Calculated properties

| Formula | Space group | System | Method | Remark | Result |
|---|---|---|---|---|---|
| hexagonal platinum boride (Pt₂B) | P6₃/mmc | (101̄1) face | r2SCAN meta-GGA | - | work function 5.28 eV |
| trigonal hafnium indium boride (HfInB) | P3̄m1 | - | r2SCAN meta-GGA | - | magnetic moment 0.00 μB per atom |
| rhombohedral intermetallic Li₆CuAl₂ | R3̄m | (123̄2) face | r2SCAN meta-GGA | - | surface energy 0.80 J/m² |
| SrY2PO2N3 | Fmm2 | (111) surface | r2SCAN meta-GGA | may be polar | surface energy 1.87 J/m² |
| triclinic aluminum vanadium oxide (Al₃VO₆) | P1̄ | - | r2SCAN+U | - | largest atomic moment 1.49 μB; lead of parallel spins over the best other order -17.9 meV per magnetic atom |
| tetragonal potassium calcium tin selenide (K₂CaSnSe₄) | I4̄2m | - | r2SCAN+rVV10 | - | mean surface energy of the equilibrium shape 0.42 J/m²; share of the equilibrium shape on its main form of face 34 %; flatness of the equilibrium shape 1; elongation of the equilibrium shape 1.64; sphericity of the equilibrium shape 0.91; formation energy of a 5 nm particle -1.242 eV per atom |
| triclinic intermetallic Ni₆IrZn₃Al₂ | P1 | (010) face, no spin | r2SCAN meta-GGA | - | surface energy 2.01 J/m² |
| NiTeO3 | P63 | - | r2SCAN+U | - | volume 14.2 Å³ per atom |